DFT results

| Compound | Symmetry | Case | Theory | Remark | Result |
|---|---|---|---|---|---|
| Hf1 S1 Se5 Sn2 | - | 2D sheet, +0.75% biaxial strain in its plane | PBEsol | - | average distance from each atom to its closest neighbor 2.646 Å; separation of the outermost nuclei along the surface normal 3.256 Å; shortest S nearest-neighbour distance 2.507 Å; maximum distance from S to its first-shell neighbors 2.726 Å |
| In3 Sb1 Se1 Te5 | Cm | - | r²SCAN+D3(BJ) | - | calculated band gap 0.00 eV |
| intermetallic Pd$_{2}$CuSn | P$\bar{6}$m2 | - | rev-vdW-DF2 | - | D(E) averaged from about 0.2 eV below to about 0.2 eV above E$_{F}$ 0.404 states/eV per atom; mean Fermi speed 6.303 10⁵ m/s |
| gallium antimonide GaSb | Cmcm | - | r²SCAN+D3(BJ) | - | D(E) averaged from about 0.4 eV below to about 0.4 eV above E$_{F}$ 0.366 states/eV per atom |
| AlGa2N3 | Cmcm | - | LDA | - | effective mass of electrons 0.21 mₑ |
| Ba3Zr2Te7 | I4/mmm | - | PBE | doubtful | D(E) averaged from about 0.4 eV below to about 0.4 eV above E$_{F}$ 0.211 states/eV per atom |
| thallium lithium tin sulfide Tl$_{2}$Li$_{2}$SnS$_{4}$ | Ibam | - | MACE-MPA-0 (machine-learned potential) | - | softest optical mode frequency at q = 0 (negative if unstable) 17.32 1/cm |
| magnesium platinum titanium oxide MgPtTiO$_{4}$ | Imma | +1% uniaxial strain along [001] | PBEsol | - | energy relative to the unstrained structure 0.305 meV atom⁻¹; uniaxial stress (+ tensile, − compressive) 0.960 GPa |
| indium lead telluride InPb$_{4}$Te$_{5}$ | I4/mmm | -3% uniaxial strain along [100], other dimensions held | MACE-MPA-0 (machine-learned potential) | - | energy relative to the unstrained structure 6.299 meV atom⁻¹; uniaxial stress (+ tensile, − compressive) -1.996 GPa |
| zirconium titanium nitride ZrTiN$_{2}$ | P4/mmm | - | r²SCAN | - | D(E) averaged from about 0.2 eV below to about 0.2 eV above E$_{F}$ 0.411 states/eV per atom; mean Fermi speed 7.440 10⁵ m/s |
| intermetallic Y$_{2}$PtZn | P4/mmm | - | PBEsol | - | compression modulus 87 GPa |
| silver bromide Ag$_{2}$Br$_{3}$ | R$\bar{3}$c | - | SevenNet-0 (machine-learned potential) | - | atomic volume 27.2 A^3/atom |